## YTaGe [P4/nmm], (1 0 0) slab, 4.0 Å thick film
DFT-LDA results
remark: doubtful: it includes the strain energy of another functional's geometry
surface energy: 1.95 J/m²

## V₂Ru [P3̄m1], (112̄0) slab, 10.3 Å thick film
r2SCAN meta-GGA results
surface energy: 2.95 J/m²

## PdAu₂Al₆ [Immm], (1 0 0) slab, 4.2 Å thick film
r2SCAN meta-GGA results
surface energy: 1.30 J/m²

## ordered NaNbSe₁.₅S₀.₅ [P3m1], (112̄0) slab, 5.2 Å thick film
HISS results
remark: doubtful: it includes the strain energy of another functional's geometry
surface energy: 0.87 J/m²

## Zr₂Te [C2/m], (1 0 0) slab, 7.6 Å thick film
r²SCAN+D3(BJ) results
surface energy: 1.10 J/m²

## TiWCr₂N₂ [P4mm], (1 1 0) slab, 4.1 Å thick film
r2SCAN meta-GGA results
surface energy: 2.12 J/m²

## YMn₂Ga₄ [I4/mmm], (1 0 1) slab, 4.0 Å thick film
r2SCAN meta-GGA results
surface energy: 1.03 J/m²

## RbNaSe [P4/nmm], (1 0 0) slab, 12.0 Å thick film
DFT (PBEsol) results
surface energy: 0.36 J/m²

## BaAg2AlSe4 [I222], (001) surface, 12.0 Å film
r2SCAN meta-GGA results
surface energy: 0.35 J/m²

## MgNiO₃ [Pnma], (0 0 1) slab, 4.9 Å thick film
DFT-LDA results
remark: doubtful: it includes the strain energy of another functional's geometry
surface energy: 1.55 J/m²

## CsNiCl3-type RbCoCl₃, (112̄0) slab, 10.4 Å thick film
r2SCAN meta-GGA results
surface energy: 0.18 J/m²

## MoPt₃ [I4/mmm], (1 0 0) slab, 3.9 Å thick film
PET-MAD-S 1.6 (machine-learned potential) results
surface energy: 2.23 J/m²

## PtCuGa₄ [P4/mmm], (1 0 1) slab, 10.1 Å thick film
SevenNet-l3i5 (machine-learned potential) results
surface energy: 0.64 J/m²

## MgCuZn₂Se₄ [I4̄2m], (1 0 0) slab, 5.6 Å thick film
r²SCAN+D3(BJ) results
remark: doubtful: it includes the strain energy of another functional's geometry
surface energy: 1.16 J/m²

## Ni₂AuZn [I4̄m2], (1 0 0) slab, 7.5 Å thick film
BLYP results
remark: doubtful: it includes the strain energy of another functional's geometry
surface energy: 1.18 J/m²

## Ca₂Rh₂Sb [C2/c], (1 0 0) slab, 14.4 Å thick film
DFT (PBEsol) results
surface energy: 1.22 J/m²

## K₂Ni₃Se₄ [Fddd], (0 1 0) slab, 10.4 Å thick film
r2SCAN meta-GGA results
surface energy: 0.82 J/m²

## ordered Sr₀.₅Ca₁.₅Zn [P4/mmm], (1 0 1) slab, 14.3 Å thick film
r2SCAN meta-GGA results
surface energy: 0.72 J/m²

## Tl₂PtCl₅Br [I4mm], (1 0 0) slab, 13.8 Å thick film
r²SCAN+rVV10 results
surface energy: 0.23 J/m²

## ordered In₀.₂Ga₀.₈P₀.₈As₀.₂ [Cm], (0 1 0) slab, 7.9 Å thick film
DFT (PBEsol) results
surface energy: 0.77 J/m²

## pucherite (BiVO₄), (0 1 0) slab, 17.8 Å thick film
r2SCAN meta-GGA results
surface energy: 0.34 J/m²

## CoSn₂ [I4/mcm], (1 0 0) slab, 12.6 Å thick film
DFT-LDA results
surface energy: 1.04 J/m²

## CdTe [Pnma], (1 1 0) slab, 7.9 Å thick film
DFT-LDA results
remark: doubtful: it includes the strain energy of another functional's geometry
surface energy: 0.30 J/m²

## Cs₂ThI₆ [P3̄m1], (101̄0) slab, 7.2 Å thick film
SOGGA results
remark: doubtful: it includes the strain energy of another functional's geometry
surface energy: 0.06 J/m²

## MnCo5Zn2 [I4/mmm], (100) surface, 8.0 Å film
r2SCAN meta-GGA results
surface energy: 1.98 J/m²

## RuNi₅ [Pmmn], (0 1 0) slab, 11.2 Å thick film
HISS results
remark: doubtful: it includes the strain energy of another functional's geometry
surface energy: 1.63 J/m²

## Nb₈In [I4/mmm], (1 1 0) slab, 6.9 Å thick film
DFT (PBEsol) results
surface energy: 2.71 J/m²

## Ag2F5 [C2/c], (100) surface, 13.5 Å film
SevenNet-0 (machine-learned potential) results
surface energy: 0.06 J/m²

## Heusler alloy TiRu₂Ge, (1 1 0) slab, 4.3 Å thick film
HSE06 hybrid DFT results
remark: doubtful: it includes the strain energy of another functional's geometry
surface energy: 2.55 J/m²

## NdN [Fm-3m], (110) surface, 3.5 Å film
PET-OMat-S (machine-learned potential) results
surface energy: 1.04 J/m²

## CsPo [P6₃/mmc], (112̄0) slab, 6.2 Å thick film
r²SCAN+rVV10 results
remark: doubtful: it includes the strain energy of another functional's geometry
surface energy: 0.26 J/m²

## RhAsP [P2₁/c], (1 1 0) slab, 8.0 Å thick film
DFT-LDA results
remark: doubtful: it includes the strain energy of another functional's geometry
surface energy: 1.89 J/m²